At the N12 level, monoclinic ordered Mg0.5Hg0.5S in No. 8 shows a directional harmonic mean hole mass ⟨1/mh*⟩⁻¹ of 0.499 m₀. According to DFT-r2SCAN, CaAg2SeTe in P3m1 has a directional harmonic mean hole mass ⟨1/mh*⟩⁻¹ of 0.312 m₀. According to BLYP, tetragonal PbZn3O4 in No. 115 has a directional harmonic mean hole mass ⟨1/mh*⟩⁻¹ of 2.177 m₀. At the optB88-vdW level, RbNa2CuS2 in I4/mmm (remark: doubtful) shows a directional harmonic mean hole mass ⟨1/mh*⟩⁻¹ of 1.559 m₀. According to vdW-DF2, CsRbAlGaS4 in C2 has a directional harmonic mean hole mass ⟨1/mh*⟩⁻¹ of 2.156 m₀ and a formation energy referenced to the C2 phases of CsRbAl2S4 and CsRbGa2S4 of 2.197 meV atom⁻¹. According to DFT (LDA), half-Heusler ZrPdGe has a directional harmonic mean hole mass ⟨1/mh*⟩⁻¹ of 0.522 m₀. At the optPBE-vdW level, trigonal Sc3In2GaN6 in No. 156 shows a directional harmonic mean hole mass ⟨1/mh*⟩⁻¹ of 0.689 m₀, a GH of 48.82 GPa, an E_Hill of 130.4 GPa, an elastic constant C11 of 214.1 GPa and an elastic constant C12 of 109.1 GPa. According to AM05, monoclinic Ag4Cd2Si2SeS7 in No. 6 has a directional harmonic mean hole mass ⟨1/mh*⟩⁻¹ of 0.724 m₀.